First-principles data

Within GGA-PBEsol, a Ru atom occupying a Si lattice site (RuSi) in orthorhombic Mg2SiO4 (Cmc21, No. 36) (1 in 6) (remark: doubtful: two programs disagree under PBEsol) is found to have a largest spin moment on one atom of 1.120 μB.

A vanadium atom occupying a Ti lattice site in tetragonal LaTiAlGe2 (I-4m2, No. 119) (1 in 5) was studied in r²SCAN, where its substitution energy equals 0.6 eV.

monoclinic MgZn5STe4Se (Pm, No. 6) was studied in HSE, where its density equals 4.989 g/cm³, its mean distance to the nearest neighbour equals 2.527 Å, its lattice constant a equals 7.367 Å, its lattice constant b equals 4.235 Å, its lattice constant c equals 10.38 Å and its β of the conventional cell equals 90.32 °.

Within HSE, the (11-20) surface of MnFeNi2 (R3m) (7.3 Å film) (remark: doubtful: it includes the strain energy of another functional's geometry) is found to have a surface energy of 0.9 J/m2.

A Ga atom occupying a Sn lattice site (GaSn) (site 2 of 2) in orthorhombic NbMoSn2S8 (Pmm2, No. 25) (1 in 4) was studied in r²SCAN+SOC, where its density of states within about 0.4 eV of the Fermi level equals 0.496 states/eV per atom.

A neutral Ag-on-Te antisite (AgTe) (site 2 of 2) in monoclinic ScAgTe2 (P2/m, No. 10) (32-atom cell, from the pure elements) was studied in GGA-PBEsol, where its formation energy equals 2.1 eV.

Te substituting for Zn in ZnSiO3 (Ibam) (1 in 8) was studied in HSE, where its calculated widest gap near the Fermi level equals 2.940 eV and its calculated gap between filled and empty levels equals 2.940 eV.

Within GGA-PBEsol, orthorhombic SrPd2Al (010) (Pmmn, No. 59) (13.7 Å film) (remark: doubtful) is found to have a density of states within about 0.2 eV of the Fermi level of 0.400 states/eV per atom.